{"compound": "ordered RhNiAs0.5P0.5", "space_group": "P4mm", "method": "HSE06", "remark": "doubtful: it includes the strain energy of another functional's geometry", "formation energy per atom [eV/atom]": -0.7}
{"compound": "cobalt aluminide", "space_group": "P2_13", "method": "SevenNet-l3i5 (machine-learned potential)", "formation energy per atom [eV/atom]": -0.5, "expt.": "CoAl (CsCl type, Pm-3m): formation enthalpy -26.4 kcal/mol"}
{"compound": "Sc2GeSe4", "space_group": "R-3m", "method": "MACE-MPA-0+D3(BJ) (machine-learned potential)", "formation energy per atom [eV/atom]": -0.6}
{"compound": "RbKS5", "space_group": "Cm", "method": "r2SCAN", "formation energy per atom [eV/atom]": -0.7}
{"compound": "Sc3Ir3Rh3Al2Ga", "space_group": "Imm2", "method": "r²SCAN+SOC", "formation energy per atom [eV/atom]": -1.1}
{"compound": "ordered Ta0.75Nb0.25W", "space_group": "Cmmm", "method": "optB88-vdW", "remark": "doubtful: it includes the strain energy of another functional's geometry", "formation energy per atom [eV/atom]": -0.1}
{"compound": "rubidium niobate", "space_group": "R3m", "method": "HSE06", "formation energy per atom [eV/atom]": -2.5}
{"compound": "HfZnGa2", "space_group": "P4/mmm", "method": "MACE-MPA-0 (machine-learned potential)", "formation energy per atom [eV/atom]": -0.4}
{"compound": "CsEuS2", "space_group": "P6_3/mmc", "method": "PBEsol", "formation energy per atom [eV/atom]": -1.7}
{"compound": "Zr2Nb2VN5", "space_group": "P3m1", "method": "PET-OMAD-S (machine-learned potential)", "formation energy per atom [eV/atom]": -1.4}
{"compound": "Co6SiGe2", "space_group": "P-62m", "method": "WC", "remark": "doubtful: it includes the strain energy of another functional's geometry", "formation energy per atom [eV/atom]": -0.2}
{"compound": "GaBr2I", "space_group": "P-1", "method": "r²SCAN+D3(BJ)", "formation energy per atom [eV/atom]": -1.0}
{"compound": "Ta5W2", "space_group": "R-3m", "method": "PET-OMAD-S (machine-learned potential)", "formation energy per atom [eV/atom]": 0.0}
{"compound": "Au2CdSiTe4", "space_group": "I-4", "method": "PBEsol", "formation energy per atom [eV/atom]": -0.1}
{"compound": "ordered In0.25Al0.5Ga0.25As0.5Sb0.5", "space_group": "Pm", "method": "PBEsol", "formation energy per atom [eV/atom]": -0.2}
{"compound": "TaReS2Se2", "space_group": "P3m1", "method": "optB88-vdW", "formation energy per atom [eV/atom]": -0.7}
{"compound": "Ba3BPO3", "space_group": "P6_3/mmc", "method": "LDA", "remark": "doubtful: it includes the strain energy of another functional's geometry", "formation energy per atom [eV/atom]": -2.5}
{"compound": "LaCoBN", "space_group": "P4/nmm", "method": "HSE06", "remark": "doubtful: it includes the strain energy of another functional's geometry", "formation energy per atom [eV/atom]": -0.9}
{"compound": "ordered In0.2Ga0.2Al0.6Sb", "space_group": "Imm2", "method": "LDA", "formation energy per atom [eV/atom]": -0.1}
{"compound": "OsSi4P4", "space_group": "P1", "method": "PET-OMAD-S (machine-learned potential)", "formation energy per atom [eV/atom]": -0.4}
{"compound": "Cs2HgSnSe4", "space_group": "I-4", "method": "LDA", "formation energy per atom [eV/atom]": -0.7}
{"compound": "Y4Al3N7", "space_group": "R3m", "method": "PET-OMat-S (machine-learned potential)", "formation energy per atom [eV/atom]": -1.3}
{"compound": "VMo", "space_group": "P4/mmm", "system": "3 + 3 superlattice", "method": "PBEsol", "formation energy per atom [eV/atom]": -0.1}
{"compound": "ordered CuBS0.5Te1.5", "space_group": "C2", "method": "PET-MAD-S 1.6 (machine-learned potential)", "formation energy per atom [eV/atom]": 0.0}